With r2SCAN, we obtain for a neutral strontium vacancy defect (VSr) (7-fold site) in S4 Sn1 Sr2 (Ama2, #40) (28-atom cell) a mean outward shift of the defect site's first shell of neighbours of 0.022 Å and a largest shift of a host atom of 1.560 Å. With PBEsol, we obtain for a neutral molybdenum-on-tungsten antisite defect (MoW) in Mo1 Si4 W1 (C2/m, #12) (36-atom cell) a mean outward shift of the defect site's first shell of neighbours of -0.003 Å and a largest shift of a host atom of 0.004 Å.